| Compound | Case | Functional | Remark | net Ru deposition per ALD cycle at 100 °C [atoms/nm²] |
|---|---|---|---|---|
| Ru(0001) surface under thermal ALD of Ru with Ru3(CO)12, NH3 and H2 supplied in turn | doses: 10 Pa for 2 s then 100 Pa for 10 s then 100 Pa for 10 s, with 5 s purges | a mean-field microkinetic model on rev-vdW-DF2 (worse than guessing on published processes) | this model missed its lab check; the model has no sink for the precursor's carbon, so any that stays limits growth; unlimited, CVD-like growth from an endless supply of gas | 1.7 |